rev-vdW-DF2 gives cyclo[CH(SiCl2)CHCHCHCH] adsorbed on Si/Ti-terminated C54-TiSi2(131) (axes a < b < c) (remark: some starts fell apart, so it may be short-lived) a net Bader charge on the adsorbate of -1.60 e, a work function change on adsorption (one adsorbate per 1.11 nm²) of 0.12 eV and a highest harmonic wavenumber of the adsorbate of 3115 cm-1.

PBE0-D3(BJ) on r²SCAN+rVV10 geometries gives the reaction W-O + HF → W-F + H-O of one molecule with one W-O bond in amorphous WO3 (at one 1.93 Å bond picked as typical, with the attacked W bonded to 6 O, and the leaving O to 2 W at an angle of 109° to the bond) (remark: barely checked against measurements; a learned potential made the glass; its cells are open ones, with large voids; probably about 0.2 eV too low, to judge by coupled cluster on molecules; the search is unsure in glasses with a metal; the attacked bond doesn't fully break) a transition-state energy (relative to the free gas and the empty glass) of 0.59 eV and an activation barrier (from the molecule's lowest state beside the bond) of 0.98 eV.

r2SCAN gives lithium diffusion by exchange with a vacancy in NiSi2 (space group Fm-3m) (replacing silicon, with a silicon-site vacancy as its partner) (remark: this method missed its lab check; may not be converged with the cell's size; an upper bound) an activation energy of diffusion at a fixed vacancy concentration of 1.68 eV.

LAK on r²SCAN geometries gives an O atom (bonded to 4 In; 2.60 Å from the defect) at an O vacancy with one H 2.8 Å away (charge -1; as H on metal; the missing O was bonded to 3 In; the metals nearest to the vacant site are In at 1.5 Å, In at 1.9 Å, In at 2.3 Å, In at 2.8 Å and In at 3.4 Å) in amorphous indium zinc oxide with an atomic In:Zn ratio of 5:1 (remark: such values missed their lab check; a learned potential made the glass; metals trap two of the electrons, and in HSE06 such forms are almost never as stable as charge +1) a quadrupole coupling C_Q of ¹⁷O of 2.25 MHz.

HSE06 gives interstitial silver in alpha-CaF2 (remark: a lower state may be missing; less sure for a partly filled d or f shell; the carriers may be the host's own; a charge may not be stable; the host's gap may be too narrow; this method missed its lab check) a transition level above valence band (+2/+1) of 1.55 eV and a transition level below conduction band (+2/+1) of 7.89 eV.

transition-state theory on RPBE with r²SCAN+rVV10's prefactor predicts that one adsorbed ruthenium atom at a step with a triangular microfacet (B type) on the (111) surface of silver (remark: the same calculation in r2SCAN+rVV10 missed its lab check on barriers; the adatom is metastable, as it's lower once it enters or rearranges the surface; only a scale, as the barrier is under 3 kT) has a rate per path of hopping on the terrace (25 °C) of 7.9e+11 s⁻¹, a rate per path of hopping on the terrace (100 °C) of 9.2e+11 s⁻¹, a rate per path of hopping on the terrace (250 °C) of 1.1e+12 s⁻¹ and a rate per path of hopping on the terrace (400 °C) of 1.2e+12 s⁻¹.

RPBE on r²SCAN+rVV10 geometries gives single Nb atom on Se-deficient freestanding monolayer 1T-PtSe2, with a closest pair of Se atoms removed from the top and bottom surfaces (remark: not checked against measurements; may not be converged; a trap on the path costs more to leave) a barrier to pass through the sheet from where it lands of 1.10 eV.

CCSD(T)//ωB97X-D3(BJ) predicts that the gas-phase dissociation Ni(CO)(PMe3) → Ni(PMe3) + CO (remark: not checked against measurements; some of this molecule's thresholds have a large triples correction; a ground state's spin is unsure) has a bond dissociation energy at 0 K of 2.27 eV.

r2SCAN predicts that ZnSe (space group F-43m) (tensile axis ∥ [111], all other σ_ij = 0) (remark: not checked against measurements) has an engineering tensile strain at the peak stress of 13.6 %.

r2SCAN gives a Ga atom (neighbours O at 1.82, 1.83, 1.88 and 1.89 Å; nearest metal Zn at 2.85 Å; 3.8 Å from the defect) at interstitial H (charge +1; as a hydroxyl; nearest metals Ga at 2.3 Å, Zn at 2.6 Å, Zn at 2.6 Å, Ga at 3.0 Å and Zn at 3.3 Å) in amorphous gallium zinc oxide with an atomic Ga:Zn ratio of 2:1 (remark: such values missed their lab check; a learned potential made the glass) a quadrupole coupling C_Q of ⁷¹Ga of 14.4 MHz and a field-gradient asymmetry η of 0.79.

HSE06-D3(BJ)//r²SCAN+rVV10 predicts that the ligand transfer F* + AlCl(CH3)2 → CH3* + AlFCl(CH3), which hands CH3 to a top Al atom (originally bonded to 5 F) on α-AlF3(11-20) (1.39 nm² cell) (remark: r2SCAN+rVV10 missed its lab check on barriers; a higher saddle may lie on the way; a lower path may exist; a more strongly bound state lies off this path) has an overall barrier (largest rise from any state to a later one, desorption included) of 2.23 eV.

ωB97M-V//r²SCAN+rVV10 predicts that the ligand transfer F* + Al(CH3)3 → CH3* + AlF(CH3)2, which hands CH3 to a top Hf atom (originally bonded to 5 F and 3 O; already with 1 CH3 in place of as many F) on fluorinated monoclinic HfO2(-111), with 18.3 F per nm² (1.31 nm² cell) (remark: r2SCAN+rVV10 missed its lab check on barriers; a higher saddle may lie on the way; a surface atom is also pulled from its site; the product has a lower form; the starting surface has a lower form; the surface is metastable, as it has a lower form) has an overall barrier (largest rise from any state to a later one, desorption included) of 2.65 eV.

r²SCAN-D4//ωB97X-D3(BJ) predicts that the reactant complex (RC) of the protolysis GeCl2(OH)2(g) + H2O(g) → GeCl(OH)3(g) + HCl(g) (S = 0) (remark: not checked against measurements) has an enthalpy at 298 K relative to the separated reactants of -33.3 kJ/mol.

HSE06 on r²SCAN geometries gives an H atom (of a hydroxyl; nearest O at 0.987 and 1.76 Å; its O has Ga at 1.92 Å (which has 4 O), In at 2.15 Å (4 O)) at an O vacancy holding two H (charge +2; as one H on metal and a hydroxyl; the missing O was bonded to 3 In and 1 Ga; nearest metals In at 2.0 Å, In at 2.2 Å, Ga at 2.4 Å, In at 2.8 Å and In at 3.8 Å) in amorphous indium gallium oxide with an atomic In:Ga ratio of 1:1 (remark: such values missed their lab check, which had only other elements; a learned potential made the glass) a quadrupole coupling C_Q of ²H of 0.222 MHz and a field-gradient asymmetry η of 0.11.

r²SCAN on r²SCAN+rVV10 geometries predicts that a free-standing (010) film of 6 cation layers cut from antipolar orthorhombic (Pbca) ZrO2 (indexed on a 10.1 × 5.3 × 5.1 Å cell, with 2 × (O replaced by 2 F) on each face per 51 Å² cell) (remark: not checked against measurements; the bare film is only metastable) has an energy change from the bare film (per O replaced by 2 F, taking up HF and giving off H2O, negative if favorable) of -2.951 eV.

RPBE//r²SCAN+rVV10 gives the reaction N-TaCl4* + N2H4 → N-TaCl3(NHNH2)* + HCl (co-reactant's ligand exchange; following N-H* + TaCl5 → N-TaCl4* + HCl; the grafted Ta is bonded to one N of the surface; one surface proton has also moved) on β-Si3N4(0001) with 6.0 NH2 and 6.0 NH per nm² (1.50 nm² cell) (remark: r2SCAN+rVV10 missed its lab check on barriers; a higher saddle may lie on the way; other bonds change too; the path ends above the lowest product, and the step's own rise may be far lower) an overall barrier (largest rise from any state to a later one, desorption included) of 1.59 eV.

r2SCAN gives the aluminum–oxygen complex (Al_B–O_N) in h-BN (space group P6_3/mmc) (at the measured lattice, charge -1, atom: B with 2 N at 1.42 to 1.44 Å and 1 O at 1.43 Å, 1.4 Å from the defect) a Bader charge of B (ground state) of 2.25 e and a change in the Bader charge of B (from the perfect crystal) of 0.03 e.

DD-RSH-CAM gives substitutional strontium on the aluminum site in ordered Sc0.125Al0.875N (space group Cm) (alloy with ordered site occupancy, 2a crystallographic site with 4 adjacent nitrogen atoms, 1.91 Å away on average) (remark: this charge state isn't settled) a distance from the Sr atom to its nearest neighbour, N (charge +3) of 2.20 Å, a displacement of the Sr atom from the lattice site (charge +3) of 0.77 Å, a distance from the Sr atom to its nearest neighbour, N (charge +2) of 2.26 Å, a displacement of the Sr atom from the lattice site (charge +2) of 0.14 Å, a distance from the Sr atom to its nearest neighbour, N (charge +1) of 2.28 Å and a displacement of the Sr atom from the lattice site (charge +1) of 0.16 Å.

HSE06 predicts that substitutional scandium on the lanthanum site in hexagonal La2O3 (space group P-3m1) (charge +1, spin 1/2, about Cs symmetry, nucleus: Sc with 4 O at 1.99 to 2.02 Å, part of the defect, 3.15 Å from the atom with the most spin) (remark: transition-metal guests' couplings missed their lab check) has a principal ⁴⁵Sc hyperfine value (smallest in size) of -7.87 MHz, a principal ⁴⁵Sc hyperfine value (middle in size) of -8.61 MHz, a principal ⁴⁵Sc hyperfine value (largest in size) of -9.42 MHz and a core-polarization part of the isotropic ⁴⁵Sc hyperfine coupling of 0.92 MHz.

r2SCAN predicts that Al–Sc co-doped polar o-phase HfO2 (Pca2_1) with Al on 3.12% and Sc on 3.12% of cation sites, compensated by vacancies on 1.56% of O sites (cell and ions relaxed to zero stress, single Hf30AlScO63 SQS cell, single-domain state, 1 along the long axis, 3 along P measured from the fluorite phase) (remark: not checked against measurements) has an elastic constant C44 of 92 GPa, an elastic constant C55 of 79 GPa and an elastic constant C66 of 124 GPa.

LAK on r²SCAN geometries gives an In atom (bonded to 5 O; 3.00 Å from the defect) at interstitial H (charge -1; as a hydroxyl; nearest metals Zn at 2.6 Å, Zn at 2.6 Å, In at 2.6 Å, In at 2.8 Å and In at 2.8 Å) in amorphous mixed oxide of indium, gallium and zinc in the atomic proportions 2:1:3 (remark: such values missed their lab check, which had only other elements; a learned potential made the glass; it may ionize in a larger cell; metals trap two of the electrons, and in HSE06 such forms are almost never as stable as charge +1; includes a lasting rearrangement of the glass; the sign means little, as η is near 1) a quadrupole coupling C_Q of ¹¹⁵In of 295 MHz.

RPBE//rev-vdW-DF2 predicts that the reaction Hf(CH3OH)(MeCp)2N* → Hf(MeCp)2N* + CH3OH* on Hf/N-terminated HfN(100) (remark: this method puts whole depositions too far uphill; an adsorbate's ring lies on the surface, and has nearly left its metal) has a reaction energy (each species adsorbed separately) of -0.39 eV.

PBEsol ΔSCF on r²SCAN+rVV10 geometries gives a C atom (in a molecule with no bond to the surface; bonded to 3 H and C; 3.5 Å above the adsorbate-free surface's top heavy atom; one of 2 alike) of intact adsorbed (3-aminopropyl)triethoxysilane on CH3-functionalized a-SiO2 with 4.1 Si-CH3 sites per nm² (adsorption density 0.69 nm⁻²) (remark: not checked against measurements; one small patch, and a learned potential made the glass) a core-level C 1s binding-energy shift (relative to C bonded to 3 H and C in gaseous APTES) of -0.24 eV.

rev-vdW-DF2 predicts that the TS geometry for migration of atomic boron into the RuAl(110) surface terminated by both Al and Ru (B at 1.3 at./nm², between its strongest binding sites 0 to 2.15 Å and 2.15 to 4.3 Å under the surface) has a height of B above the clean surface's top atoms of -2.77 Å, a distance from B to the nearest Ru of 1.89 Å, a distance from B to the nearest Al of 1.97 Å and a Bader charge of B of -0.49 e.